Simulation summary

| Compound | Symmetry | Method | Lattice constant a [angstrom] |
|---|---|---|---|
| Fe16Al15Pt | Fm-3m | PBEsol | 11.40 |